First-principles data

Task: estimate the DFT-PBEsol result for the (110) facet of Ta5W4 (#139) (thickness t = 20.5 Å).
Answer: density of states within about 0.2 eV of the Fermi level 0.805 states/eV per atom

Task: estimate the AK13 result for an antimony dopant on a selenium site (Sb_Se) (site 2 of 4) in MoSSe2TeW (#156) (1 out of 12) (remark: doubtful).
Answer: net spin moment of the cell 0.104 μB and largest spin moment on one atom 0.026 μB